First-principles data

| Compound | Space group | System | Method | Remark | Result |
|---|---|---|---|---|---|
| amorphous In-Ga-Zn oxide (In:Ga:Zn = 1:3:2) | - | O atom (bonded to 1 In, 1 Ga and 2 Zn; 3.88 Å from the defect) at interstitial H (charge +1; as a hydroxyl; nearest metals Ga at 2.3 Å, Zn at 2.4 Å, Zn at 2.5 Å, Zn at 2.7 Å and Ga at 2.9 Å) | DFT (r2SCAN) | not checked against measurements; a learned potential made the glass; includes a lasting rearrangement of the glass; without the cell's charged background, about 0.2 eV higher per unit of positive charge; with the core hole its sign may differ | initial-state O 1s binding-energy shift (relative to its element's mean in the defect-free film) 0.47 eV; initial-state O 1s binding-energy shift (relative to the same atom without the defect) -0.11 eV |
| polar orthorhombic (Pca21) ZrO2 with La on 6.25% of the cation sites, Sc on 6.25% of the cation sites and compensating vacancies on 3.12% of the O sites | - | stress-free, one quasi-random Zr28La2Sc2O62 cell | DFT (PBEsol) | not checked against measurements; a more distorted form of the stress-free polar phase is lower | mean optical permittivity 5.39 |
| wurtzite AlN | - | Na_Al, net spin 1 μB at charge -1 and 0 μB at charge -2 | HISS | this method missed its lab check | transition level above valence band (-1/-2) 2.32 eV; transition level below conduction band (-1/-2) 4.30 eV |
| a free-standing (001) film of 6 cation layers cut from polar orthorhombic (Pca21) Hf0.5Zr0.5O2 | - | polar axis c, Hf and Zr in alternate planes, with 1 NH3 taken up on each face per 26 Å² cell, faces named by its polarization as cut | r2SCAN on r2SCAN+rVV10 geometries | not checked against measurements; the film left that phase as it relaxed, and what it became depends on the search; rough, as the bare film leaves this phase | energy change from the bare film (per NH3 taken up, negative if favorable) -0.892 eV |
| bare β-Ga2O3(010) | - | C atom (in CHO2; bonded to H and 2 O) of reacted HCOOH (split into CHO2 (on Ga) and H (on O)), coverage 0.73 per nm² | r2SCAN ΔSCF on r2SCAN+rVV10 geometries | not checked against measurements; the surface is metastable, as it has a lower form; other products may be lower; less sure, as electrons probably drifted into a level that the hole pulls down | core-level C 1s binding-energy shift (relative to C bonded to H and 2 O in gaseous HCOOH) -0.67 eV; final-state (screening) part of the C 1s shift (relative to C bonded to H and 2 O in gaseous HCOOH) -2.26 eV |
| gaseous GaF3(CO) | - | name: carbonyltrifluorogallium | G0W0@ωB97X-D3(BJ)//ωB97X-D3(BJ) | not checked against measurements | binding energy of occupied level 8 (counted from the highest, with levels of like energy grouped) 28.3 eV; binding energy of occupied level 9 (counted from the highest, with levels of like energy grouped) 36.1 eV; binding energy of occupied level 10 (counted from the highest, with levels of like energy grouped) 38.0 eV |
| the gas-phase oxidative addition Mo(C6H6)(CO)2 + SiH2Cl2 → Mo(SiH2Cl)(C6H6)Cl(CO)2 | - | - | ωB97M-V//ωB97X-D3(BJ) | - | Eckart tunneling factor at the highest transition state (100 °C) 1; Eckart tunneling factor at the highest transition state (200 °C) 1; Eckart tunneling factor at the highest transition state (300 °C) 1; Eckart tunneling factor at the highest transition state (400 °C) 1 |
| Si (Fd-3m) with O on 0.781% of the Si sites (3.9×10²⁰ cm⁻³) | - | periodic array of neutral dopants, at the undoped r2SCAN lattice, site symmetry mm2, no spin-orbit coupling | DFT (r2SCAN) | not checked against measurements | shift of the valence band edge on doping (aligned at the host's cores) -0.039 eV; spectral weight kept by the valence band edge 89 %; share of the valence band edge on O 0.6 %; shift of the conduction band edge on doping (aligned at the host's cores) 0.006 eV; spectral weight kept by the conduction band edge 93 %; share of the conduction band edge on O 0.6 % |
| adsorbate-free (-111) face of monoclinic-phase ZrO₂ | - | band of the antisymmetric deformation of CH3 bonded to N (mixed with the umbrella of CH3 bonded to N; the lower in wavenumber of 2 such; one mode per cell) at the reacting site after the step SiMe3(NMe2) → SiMe3* + NMe2*, 1.3 nm² cell | DFT (PBEsol) | such values missed their lab check in r2SCAN+rVV10; the product may have lower forms | harmonic wavenumber 1404 cm-1 |
| [Ce(C₁₀H₁₂N₂O₈)(H₂O)₂](aq) + e⁻ ⇌ [Ce(C₁₀H₁₂N₂O₈)(H₂O)₂]⁻(aq) | - | ligand, in any protonation state: ethylenediaminetetraacetate | r2SCAN-D4/SMD//B3LYP-D4 with 12 explicit outer waters | the method's mean absolute error on like measurements is 0.30 V; Ce's f orbital was held fixed, which can move it by several kJ/mol | standard reduction potential vs SHE -0.03 V |
| iridium solute at the Σ5 (310)[001] coincidence-site-lattice symmetric tilt boundary in bcc molybdenum | - | one solute atom per 0.78 nm² | RPBE | only its sign in r2SCAN was checked against measurements | Rice-Wang change in the work of separation per solute atom (negative if embrittling) (solute at its most stable site on either fracture surface) -0.33 eV |
| cluster of 2 Pt atoms on the bare RuAl(110) surface | - | lowest form found, unreacted with the surface | RPBE | the same calculation in r2SCAN+rVV10 missed its lab check | binding energy per atom against isolated adatoms (positive if bound) -0.01 eV; energy to detach one atom as an isolated adatom -0.02 eV; energy per atom relative to the bulk metal -0.02 eV; binding energy per atom against free atoms (positive if bound) 4.85 eV |
| amorphous In-Ga-Zn oxide (In:Ga:Zn = 1:4:1) | - | O atom (bonded to 2 Ga and 1 Zn at 1.82 to 2.06 Å), defect-free, quenched sample 8 | r2SCAN with semicore states | such values missed their lab check; a learned potential made the glass | quadrupole coupling C_Q of ¹⁷O 6.05 MHz |
| corundum (Al₂O₃) | - | Hf_Al–C_O, charge +1 | DFT (r2SCAN) | - | Bader charge of O (one atom 2.5 Å from the defect's centre) -1.39 e; Bader charge of Al (one atom 2.7 Å from the defect's centre) 2.47 e; Bader charge of O (one atom 2.9 Å from the defect's centre) -1.67 e; Bader charge of Al (one atom 3.0 Å from the defect's centre) 2.51 e; Bader charge of O (one atom 3.1 Å from the defect's centre) -1.56 e; Bader charge of O (one atom 3.2 Å from the defect's centre) -1.67 e |
| zircon-type ZrSiO₄ | - | N_O, charge +3, spin 1, about C1 symmetry, nucleus: O with 1 Si at 1.63 Å and 2 Zr at 2.12 to 2.27 Å, 2.91 Å from the atom with the most spin | PBEsol on HSE06 geometries | this charge is never the stable one; a lower, rearranged state exists | isotropic ¹⁷O hyperfine coupling a -1.62 MHz; axial ¹⁷O hyperfine coupling b (A∥ = a + 2b) -1.26 MHz; quadrupole coupling eQVzz/h of ¹⁷O -2.48 MHz; net spin on the atom (in its Voronoi cell) 0.013 electrons |
| amorphous In-Ga-Zn-O (In:Ga:Zn = 1:3:6) | - | O atom (neighbours Zn at 1.93 Å (which has 4 O), Zn at 2.03 Å (3 O), Zn at 2.03 Å (4 O), Zn at 2.08 Å (5 O); 3.26 Å from the defect) at an O vacancy holding one H (charge -1; as H on metal; the missing O was bonded to 1 In, 1 Ga and 2 Zn; nearest metals Zn at 1.6 Å, Zn at 1.8 Å, Ga at 2.2 Å, In at 2.3 Å and Zn at 2.6 Å) | DFT (r2SCAN) | such values missed their lab check; a learned potential made the glass; it may ionize in a larger cell; metals trap two of the electrons, and in HSE06 such forms are almost never as stable as charge +1 | quadrupole coupling C_Q of ¹⁷O 3.21 MHz; field-gradient asymmetry η 0.54 |
| a-InGaO (In:Ga = 1:5) | - | Ga atom (bonded to 4 O; 3.91 Å from the defect) at interstitial H (charge -1; as H on metal; nearest metals Ga at 1.5 Å, Ga at 2.3 Å, Ga at 2.9 Å, Ga at 3.3 Å and In at 3.4 Å) | DFT (r2SCAN) | not checked against measurements; a learned potential made the glass; usually not the lowest form at this charge; without the cell's charged background, about 0.2 eV higher per unit of positive charge; with the core hole its sign may differ | initial-state Ga 1s binding-energy shift (relative to its element's mean in the defect-free film) -0.15 eV; initial-state Ga 1s binding-energy shift (relative to the same atom without the defect) 0.00 eV |
| the aqueous equilibrium [Rh(H2O)6]³⁺ + C3H3N2⁻ ⇌ [Rh(C3H4N2)(OH)(H2O)4]²⁺ + H2O | - | ligand, in any protonation state: pyrazole | ωB97M-V/SMD//B3LYP-D4 with 12 explicit outer waters | this method missed its lab check; the method's mean absolute error on like measurements is 2.5 log units | log10 of the binding constant at 25 °C 19.9; standard Gibbs energy of reaction at 25 °C -113.8 kJ/mol |
| a-InGaO (In:Ga = 1:2) | - | O atom (of a hydroxyl; neighbours Ga at 1.87 Å (which has 4 O), Ga at 1.88 Å (4 O); H at 1.089 Å; 1.09 Å from the defect) at interstitial H (charge -1; as a hydroxyl; nearest metals Ga at 2.4 Å, Ga at 2.4 Å, Ga at 2.5 Å, Ga at 2.7 Å and In at 2.9 Å) | HSE06 on r2SCAN geometries | such values missed their lab check; a learned potential made the glass; metals trap two of the electrons, and in HSE06 such forms are almost never as stable as charge +1; includes a lasting rearrangement of the glass | quadrupole coupling C_Q of ¹⁷O 5.61 MHz; field-gradient asymmetry η 0.17 |
| second saddle point on the path by which HF and H₃O⁺ together cleave the Al–N bond of the AlN model compound Al(NH₂)₂(NH₃)-NHAl(NH₂)₂(NH₃) in water | - | 3 further explicit waters, etchant at 1 mol/L, its parts already together, a path on which the metal first binds the new group; at this point: Al-N breaks | ωB97M-V/SMD//B3LYP-D4 | - | Al-N Wiberg bond order (bond to the leaving group) 0.08; intrinsic atomic orbital charge on the central Al 1.49 e; intrinsic atomic orbital charge on the leaving N -1.05 e |
| Ta on Hf's site in free-standing monolayer 1T-HfSe2 | - | - | hybrid DFT (HSE06) | a charge is only barely stable; such values missed their lab check | transition level above valence band (0/-1) 1.24 eV; transition level below conduction band (0/-1) 0.12 eV; transition level relative to the vacuum level (0/-1) -4.90 eV |
| alpha-quartz SiO2 | P3221 | Hf on Si's site next to interstitial Cu, charge 0, spin 1/2, about C1 symmetry | hybrid DFT (HSE06) | this charge is never the stable one | net spin on all the Cu atoms 0.44 electrons; net spin on all the Hf atoms 0.19 electrons; net spin on all the O atoms 0.35 electrons; net spin on all the Si atoms 0.01 electrons |
| Si (001) (2×1 phase, H-capped elsewhere) | - | band of the rock of GeH3 bonded to Si (mixed with the rock of GeH3 bonded to Ge; motion of the slab's own bonds; 2 modes per cell) at the reacting site after the step Ge2H6(g) → GeH3* + GeH3* (at the two atoms of one dimer (bare Si and bare Ge)), 2.4 nm² cell | r2SCAN+rVV10 | the product may have lower forms | share of the named motion in the band 62 % |
| protolysis RuOF₄ + CH₃CH(CH₃)OH → RuO(CH₃CH(CH₃)O)F₃ + HF (gas phase) | - | - | PW6B95-D3(BJ)//ωB97X-D3(BJ) | the same calculation in ωB97M-V missed its lab check on transition metals' reaction enthalpies | reaction enthalpy at 298 K -60.6 kJ/mol |